| Crystal | System | Functional | Remark | Result |
|---|---|---|---|---|
| adsorbed ZnCl$_2$ on Ru(0001) with preadsorbed Zn at 15.7 atoms/nm² | supercell area of 1.02 nm² | optB88-vdW//rev-vdW-DF2 | the same calculation in rev-vdW-DF2 missed its lab check on clean surfaces | surface binding energy of the adsorbate, E$_b$ (negative if bound) -0.99 eV |
| Mo(CH2CHCH2)Cp(CO)2 adsorbed on Mo(321) precovered with 1.8 CH2CHCH2 per nm² | supercell area of 1.67 nm² | rev-vdW-DF2 | this method missed its lab check on clean surfaces; the layer rearranges into a higher form than its reference, and a lower one may exist; an adsorbate's ring lies on the surface, and has nearly left its metal; the search may have missed a lower arrangement of the layer | surface binding energy of the adsorbate, E$_b$ (negative if bound) -5.21 eV |
| CF$_2$ on 1 ML Cl-capped Ge(111) (one Cl atop each top Ge) | non-dissociative adsorption, θ = 0.80 nm⁻² | ωB97M-V//r²SCAN+rVV10 | not checked against measurements; at best metastable, as a reacted form is lower in r2SCAN+rVV10 | adsorption energy, negative when adsorption is favourable -0.12 eV |
| atomic I adsorbed on Rh(111) precovered with 11.9 F per nm² | 1.01 nm² cell | r²SCAN+rVV10//rev-vdW-DF2 | the same calculation in rev-vdW-DF2 missed its lab check on clean surfaces; the slab's lower magnetic state isn't used | surface binding energy of the adsorbate, E$_b$ (negative if bound) -2.38 eV; adsorption energy relative to that on the clean surface (positive = destabilized) 1.23 eV |
| amorphous HfO$_2$ with 6.7 F per nm², with adsorbed AsH$_3$ | non-dissociative adsorption, θ = 0.84 nm⁻² | RPBE-D3//r²SCAN+rVV10 | not checked against measurements; one small patch, and a learned potential made the glass; the surface is metastable, as it has a lower form; a bond of the surface opens | adsorption energy, negative when adsorption is favourable -0.60 eV |
| MeOH adsorbed on bare amorphous Al2O3 | coverage 0.90 per nm², intact | rev-vdW-DF2//r²SCAN+rVV10 | not checked against measurements; one small patch, and a learned potential made the glass; at best metastable, as a reacted form is lower in r2SCAN+rVV10 | adsorption energy, negative when adsorption is favourable -1.35 eV |
| Cl atom adsorbed on the mixed Al/Co-terminated CoAl(110) surface with 7.7 Cl/nm² preadsorbed | supercell area of 0.91 nm² | rev-vdW-DF2 | this method missed its lab check on clean surfaces | surface binding energy of the adsorbate, E$_b$ (negative if bound) -3.18 eV; adsorption energy relative to that on the clean surface (positive = destabilized) 0.64 eV |
| SiF$_3$CH$_3$ on a NiSi(010) surface terminated by both Ni and Si atoms (indexed with b < a < c) | - | RPBE//rev-vdW-DF2 | the same calculation in rev-vdW-DF2 missed its lab check | surface binding energy of the adsorbate, E$_b$ (negative if bound) 0.14 eV; reaction energy of formation from gaseous CH$_4$, SiH$_4$, HF and H$_2$ -3.24 eV |
| InMe3 adsorbed on Si(100)-(2×1), with one Br on each dimer atom | non-dissociative adsorption, θ = 0.85 nm⁻² | RPBE-D3//r²SCAN+rVV10 | not checked against measurements; at best metastable, as a reacted form is lower in r2SCAN+rVV10 | adsorption energy, negative when adsorption is favourable -0.41 eV |
| Ir(CH$_2$CHCH$_2$)(CO)$_3$ on NH-precovered Ir(111) (5.6 NH/nm²) | supercell area of 1.61 nm² | rev-vdW-DF2 | this method missed its lab check on clean surfaces; a bond is so stretched that an adsorbate may be little more than its pieces; a ligand is bound by another atom than usual; the layer rearranges into a higher form than its reference, and a lower one may exist; an adsorbed state may be short-lived; the layer has a lower arrangement that the search missed; the search may have missed a lower arrangement of the layer | surface binding energy of the adsorbate, E$_b$ (negative if bound) -2.81 eV |
| CF$_2$CCHCCF on the (101) face of Al/Cu-terminated θ-CuAl$_2$ | - | r²SCAN+rVV10//rev-vdW-DF2 | the same calculation in rev-vdW-DF2 missed its lab check | surface binding energy of the adsorbate, E$_b$ (negative if bound) -4.16 eV; formation energy (gas-phase references: HF, CH$_4$, H$_2$) 9.69 eV |
| BCl$_3$ on the fluorinated (111) surface of bixbyite In$_2$O$_3$ carrying 10.1 F atoms per nm² | non-dissociative adsorption, θ = 0.56 nm⁻² | RPBE-D3//r²SCAN+rVV10 | not checked against measurements; one of several forms of this termination; a bond of the surface opens | adsorption energy, negative when adsorption is favourable -1.10 eV |
| Si$_2$H$_6$ on the GaN(0001) surface with 3/4 ML OH and 1/4 ML H$_2$O on the top Ga atoms | non-dissociative adsorption, θ = 0.95 nm⁻² | rev-vdW-DF2//r²SCAN+rVV10 | not checked against measurements; the slab has an unscreened polarization field; the surface is metastable, as it has a lower form | adsorption energy, negative when adsorption is favourable -0.26 eV |
| atomic chlorine on the Ni-terminated (100) surface of δ-Ni$_2$Si (lattice axes b < a < c), precovered with 2.9 CH$_2$CHCH$_2$ per nm² | supercell area of 1.05 nm² | rev-vdW-DF2 | this method missed its lab check on clean surfaces | surface binding energy of the adsorbate, E$_b$ (negative if bound) -3.32 eV; adsorption energy relative to that on the clean surface (positive = destabilized) 0.24 eV |
| WCl$_6$ on N(CH$_3$)$_2$-precovered (3.2 nm⁻²) Si-terminated tetragonal WSi$_2$(112) | supercell area of 1.24 nm² | rev-vdW-DF2 | this method missed its lab check on clean surfaces; it may split as it lands | surface binding energy of the adsorbate, E$_b$ (negative if bound) -2.14 eV |